- Co3InN [Pm-3m]: DFT-PBEsol bulk resistivity at room temperature 29.0 micro-ohm cm